DFT results

| crystal | symmetry | case | method | remark | result | experiment |
|---|---|---|---|---|---|---|
| θ-Al2O3 | C2/m | Ga on Al's site next to Si on Al's site | PBE0 | - | complex binding energy ((Ga_Al–Si_Al) (q = +1) from Ga_Al (q = 0) + Si_Al (q = +1), energy cost of separating the pair) 0.03 eV; complex binding energy ((Ga_Al–Si_Al) (q = -1) from Ga_Al (q = 0) + Si_Al (q = -1), energy cost of separating the pair) 0.83 eV | - |
| CoF2 | P42/mnm | (101) surface, ending in F over Co | r2SCAN+U | - | outward shift δz of outer F atoms with respect to mid-slab -0.06 Å | - |
| BaCa2MgSi2O8 | P-3 | missing Ca atom (v_Ca) | HSE06 hybrid DFT | - | (0/2+) thermodynamic transition level above the valence band edge 0.27 eV; (0/2+) thermodynamic transition level below the conduction band edge 6.67 eV; (1-/0) thermodynamic transition level above the valence band edge 1.22 eV; (1-/0) thermodynamic transition level below the conduction band edge 5.72 eV; (2-/1-) thermodynamic transition level above the valence band edge 1.35 eV; (2-/1-) thermodynamic transition level below the conduction band edge 5.58 eV | - |
| diamond cubic silicon | - | complex of a H interstitial and substitutional Pt (H_i–Pt_Si) | r2SCAN meta-GGA | at or just beyond a band edge in HSE06 | (2-/1-) thermodynamic transition level above the valence band edge 1.00 eV | - |
| magnesium cyanamide (MgCN2) | P6_3/mmc | N-site S (S_N) | r2SCAN with HSE06 band edges | - | ZPL (h⁺ capture at q = 0) 2.70 eV; dFC (hole capture, initial charge state 0) 1.91 eV; mean phonon energy Eph for capture of a hole by the 0 charge state 79 meV; classical barrier for nonradiative hole capture in charge state 0 0.08 eV | - |
| lanthanum aluminum germanide (LaAlGe) | I4_1md | (101) surface plane, La-terminated, with Al beneath | r2SCAN meta-GGA | - | electron work function 2.78 eV | - |
| CdGa4As4S | R3m | missing S atom (v_S) | HSE06 hybrid DFT | - | (0/2+) thermodynamic transition level above the valence band edge 0.13 eV; (0/2+) thermodynamic transition level below the conduction band edge 1.11 eV | - |
| (101) Mo5B2P surface | I4/mcm | Mo-terminated, with P beneath | r2SCAN meta-GGA | - | electron work function 3.86 eV | - |
| LaRh3Ga2 | P6/mmm | (0001) surface, ending in LaGa2 over 3 Rh | r2SCAN meta-GGA | - | electron work function 3.78 eV | - |
| B3 beryllium telluride | - | Be interstitial (Be_i) | r2SCAN with HSE06 band edges | - | zero-phonon line (ZPL) for electron capture at q = +2 1.52 eV; relaxation energy for electron capture in charge state +2 0.37 eV; PL peak position for radiative electron capture by the +2 charge state 1.16 eV; spectral width of the emission at T = 300 K (e⁻ capture, initial q = +2) 0.33 eV | - |
| (001) brookite titanium dioxide surface | Pbca | O-terminated, with O and Ti beneath, from the bulk band edges | r2SCAN meta-GGA | - | electron affinity (EA) 4.84 eV | TiO2 (phase not stated): electron affinity = 4.2 eV (approximate, solar cell photoanode) |
| orthorhombic-I hafnium oxide | Pbca | - | r2SCAN meta-GGA | - | nearest-neighbour bond length d(Hf–O) 2.04 Å | - |
| (10-11) PtPb surface | P6_3/mmc | Pb-terminated, with Pt beneath and, on the other side, Pt-terminated, with Pb beneath | r2SCAN meta-GGA | - | mean surface excess energy per unit area 0.96 J m-2; mean surface stress (fxx + fyy)/2 (tension positive) 0.7 N/m | - |
| cubic BaF2 | Fm-3m | self-trapped hole | r2SCAN meta-GGA | - | polaron stabilization energy 1.61 eV; level position above the VBM 4.54 eV; structural distortion energy ΔE_dist 2.93 eV; activation energy for hopping 0.27 eV | - |
| CoAl6Si2 | P-62m | (11-20) surface, ending in 2 Al over CoSi2 and, on the other side, ending in Al over 2 Al, Al and CoSi2 | r2SCAN meta-GGA | - | mean surface excess energy per unit area 1.25 J m-2; mean surface stress (fxx + fyy)/2 (tension positive) 1.5 N/m | - |
| Sr(SCN)2 | C2/c | Si on N's site | r2SCAN with HSE06 band edges | - | (2+/3+) thermodynamic transition level above the valence band edge 0.57 eV; (2+/3+) thermodynamic transition level below the conduction band edge 4.44 eV; (1-/0) thermodynamic transition level above the valence band edge 3.04 eV; (1-/0) thermodynamic transition level below the conduction band edge 1.97 eV | - |